Calculated properties

Task: estimate the HSE06 result for a thallium dopant on an indium site in LaInAl in Pnma (12.5% Tl doping).
Answer: density of states within about 0.4 eV of the Fermi level 0.553 states/eV per atom

Task: estimate the HISS result for the (010) surface of Ag4SiSe4 in Cm (13.2 Å film) (remark: doubtful: it includes the strain energy of another functional's geometry).
Answer: surface energy 0.25 J/m²

Q: What does LDA give for a zinc dopant on a germanium site in Sr2NiGe in R3m (1 in every 7 substituted) (remark: doubtful: it includes the strain energy of another functional's geometry)?
A: The substitution energy is 1.17 eV.

Task: estimate the r²SCAN result for ordered CdSiAs1.5P0.5 in C2.
Answer: energy of formation -0.23 eV per atom

Task: estimate the r²SCAN result for a copper dopant on a nickel site in ScNi6Si6 in P-31m (1 in every 18 substituted).
Answer: lattice constant a 4.907 Å, lattice constant c 7.549 Å, mean distance from the doped site to its 10 nearest neighbours 2.475 Å and change in volume per atom 0.525 %

Task: estimate the HSE06 result for a (010)-oriented surface of Ta5Co in Cmmm (thickness t = 13.3 Å).
Answer: density of states within about 0.2 eV of the Fermi level 0.699 states/eV per atom

Task: estimate the LDA+U result for a 2D form of Li2UBr6 in P-31c (thickness of 2 layers) (remark: not the ground state).
Answer: ionization potential 7.58 eV

Q: What does vdW-DF-cx give for SrLa2Ag2Al7 in C2/m?
A: The density of states within about 0.4 eV of the Fermi level is 0.443 states/eV per atom.

Task: estimate the HSE12s result for a (010)-oriented surface of Zr8N2O in C2/m (thickness t = 3.8 Å).
Answer: density of states within about 0.2 eV of the Fermi level 0.694 states/eV per atom

Task: estimate the r²SCAN result for a (10-10)-oriented film of Mo2GaC (ca. 8 Å thick, outermost gallium exchanged for tin).
Answer: work function 4.29 eV

Task: estimate the LDA result for CdSiSbAs in I212121.
Answer: calculated band gap 0.00 eV

Task: estimate the r²SCAN result for ordered Cs0.5K0.5MgSb in P4mm.
Answer: bulk modulus 19 GPa

Task: estimate the HSE06 result for a (11-20)-oriented surface of KCuSe in P63/mmc (thickness t = 8.2 Å).
Answer: ionization potential 4.54 eV

Q: What does r2SCAN+rVV10 give for a boron dopant on a carbon site (site 6 of 6) in HfNb7Al2C6 in P3m1 (16.7% B doping)?
A: The density of states within about 0.4 eV of the Fermi level is 0.233 states/eV per atom.

Task: estimate the PBEsol result for Hg2Zn2S2TeSe in Cm.
Answer: energy of formation -0.36 eV per atom

Q: What does PBEsol give for a neutral aluminum interstitial in Nb3Mo3Al2C4 in P3m1 (supercell of 48 atoms) (remark: doubtful: the cells may differ in a second way, such as a distortion that only some of them made, so their differences needn't come from the stated change)?
A: The density of states within about 0.4 eV of the Fermi level is 0.536 states/eV per atom.